{"compound": "tantalum(III) nitride (TaN)", "space_group": "No. 189", "system": "As as a dilute alloying solute", "method": "r2SCAN", "solution energy of As on the N site [eV]": 4.02, "enthalpy of solution of As substituting for N at the solubility limit [eV]": 4.91, "volume change per As atom substituting for N [Å^3]": 15.0}
{"compound": "ScHf5N6", "space_group": "No. 12", "system": "As as a dilute alloying solute", "method": "r2SCAN", "solution energy of As on the N site [eV]": 1.73, "enthalpy of solution of As substituting for N at the solubility limit [eV]": 3.80, "volume change per As atom substituting for N [Å^3]": 15.6}
{"compound": "Ti2SiN", "space_group": "No. 194", "system": "As as a dilute alloying solute", "method": "PBEsol", "solution energy of As on the N site [eV]": 2.86, "enthalpy of solution of As substituting for N at the solubility limit [eV]": 3.57, "volume change per As atom substituting for N [Å^3]": 15.7}
{"compound": "TiMoN2", "space_group": "Pmmn", "system": "dilute As solute", "method": "r2SCAN", "solution energy of As on the N site [eV]": 4.79, "enthalpy of solution of As substituting for N at the solubility limit [eV]": 5.50, "volume change per As atom substituting for N [Å^3]": 14.0}